DFT results

IrTe6I3 (R-3c) / r²SCAN+rVV10 / mass per unit volume 6.45 g/cm3 / decomposition energy (negative if stable) -23 meV per atom / cohesive energy 2.91 eV/atom
LaBiTe3 (R3m) / rev-vdW-DF2 / mass per unit volume 6.62 g/cm3 / decomposition energy (negative if stable) 106 meV per atom
Ca2FePt3 (P63/mmc) / r2SCAN meta-GGA / mass per unit volume 10.92 g/cm3 / cohesive energy 5.13 eV/atom / density of states at the Fermi level 0.676 per eV per atom
Rb2HfF6 (Fm-3m) / DFT (PBE) / mass per unit volume 4.10 g/cm3 / decomposition energy (negative if stable) 33 meV per atom / cohesive energy 5.05 eV/atom
Ba2CaBN3 (P4/mmm) / r2SCAN meta-GGA / mass per unit volume 4.59 g/cm3 / decomposition energy (negative if stable) 83 meV per atom / cohesive energy 4.82 eV/atom
Rb2U3O10 (I4/mmm) / r²SCAN+U / mass per unit volume 7.53 g/cm3 / decomposition energy (negative if stable) 144 meV per atom
NSF (Cm) / r²SCAN+D4 / mass per unit volume 1.82 g/cm3 [observed: NSF (P-421c): density 2.326 g/cm³]
Mn2SnO6 (P42/mnm) / r²SCAN+U / mass per unit volume 5.88 g/cm3
LaTiNbO6 (P312) / r2SCAN meta-GGA / mass per unit volume 5.13 g/cm3 / cohesive energy 6.94 eV/atom
Ir2MnSn (Fm-3m) / r2SCAN meta-GGA / mass per unit volume 14.92 g/cm3 / decomposition energy (negative if stable) 56 meV per atom / cohesive energy 5.49 eV/atom
Ra2MnCl6 (P-3) / r²SCAN+U / mass per unit volume 4.87 g/cm3
Al3BO6 (P-1) / r2SCAN meta-GGA / mass per unit volume 3.79 g/cm3 / decomposition energy (negative if stable) 119 meV per atom / cohesive energy 6.43 eV/atom
SrMn2O4 (R-3m) / r²SCAN+U+rVV10 / mass per unit volume 4.66 g/cm3 / decomposition energy (negative if stable) 122 meV per atom
ZnGe2P2 (I41/amd) / r2SCAN meta-GGA / mass per unit volume 4.40 g/cm3 / decomposition energy (negative if stable) 51 meV per atom / cohesive energy 3.38 eV/atom
Cs3Zn2W2Cl13 (Cm) / r²SCAN+U+rVV10 / mass per unit volume 4.11 g/cm3
Cs2GeS3 (C2/m) / r²SCAN+rVV10 / mass per unit volume 3.61 g/cm3 / decomposition energy (negative if stable) -54 meV per atom / cohesive energy 3.64 eV/atom